rhombohedral BiSbTe3 (R3m), two-dimensional crystal, number of layers: 1
functional: r²SCAN+D3(BJ)
average distance from each atom to its closest neighbor: 3.054 Å
distance between the outermost atomic planes: 7.472 Å
unit-cell parameter a: 4.316 Å